Simulation summary

IrPdZnSn (100) (I-4m2) (film 10.3 angstroms in thickness) was studied in hybrid DFT (HSE06) (remark: doubtful: it includes the strain energy of another functional's geometry), where its surface energy σ equals 1.24 J m⁻².
BaHfP2 (11-20) (R-3m) (film 9.7 angstroms in thickness) was studied in DFT (r2SCAN), where its surface energy σ equals 0.91 J m⁻².
VMo8 (110) (I4/mmm) (film 13.2 angstroms in thickness) was studied in TM (remark: doubtful: it includes the strain energy of another functional's geometry), where its surface energy σ equals 3.28 J m⁻².
Within PET-OMat-S (machine-learned potential), the (110) surface of ZnSnBi2 (I-42d) (6.9 Å film) is found to have a surface energy σ of 0.30 J m⁻².
arsenopyrite-type FeAsTe (001) (film 11.2 angstroms in thickness) was studied in WC (remark: doubtful: it includes the strain energy of another functional's geometry), where its surface energy σ equals 1.17 J m⁻².
MgS2 (001) (Pa-3) (film 6.1 angstroms in thickness) was studied in PET-MAD-S 1.6 (machine-learned potential), where its surface energy σ equals 0.42 J m⁻².
The (001) surface of Au4Cu4Ge (I4/mmm) (3.8 Å film) was studied in rev-vdW-DF2 (remark: doubtful: it includes the strain energy of another functional's geometry), where its surface energy σ equals 1.30 J m⁻².
Within hybrid DFT (HSE06), V4SnC2Se (11-20) (P-6m2) (film 4.6 angstroms in thickness) (remark: doubtful: it includes the strain energy of another functional's geometry) is found to have a surface energy σ of 1.75 J m⁻².
RuPt (110) (P4/nmm) (film 7.6 angstroms in thickness) was studied in DFT (r2SCAN), where its surface energy σ equals 2.71 J m⁻².
HfZrB4 (11-20) (P6/mmm) (film 6.3 angstroms in thickness) was studied in WC (remark: doubtful: it includes the strain energy of another functional's geometry), where its surface energy σ equals 3.80 J m⁻².
InPd4Sb3 (010) (Imm2) (film 5.6 angstroms in thickness) was studied in DFT (PBEsol), where its surface energy σ equals 1.25 J m⁻².
Within r²SCAN+rVV10, TiNb4 (100) (C2/m) (film 20.2 angstroms in thickness) (remark: doubtful: it includes the strain energy of another functional's geometry) is found to have a surface energy σ of 2.74 J m⁻².